Simulation summary

At the HSE06 on r2SCAN geometries level, a Ga atom (bonded to 4 O; 3.88 Å from the defect) at interstitial H (charge -1; as a hydroxyl; nearest metals Zn at 2.4 Å, Zn at 2.4 Å, In at 2.5 Å, Ga at 2.6 Å and In at 2.6 Å) in amorphous InGaZnO4 cooled from the melt at 270 K/ps (remark: such values missed their lab check; a learned potential made the glass; metals trap two of the electrons, and in HSE06 such forms are almost never as stable as charge +1) shows a C_Q(⁷¹Ga) of -23.8 MHz.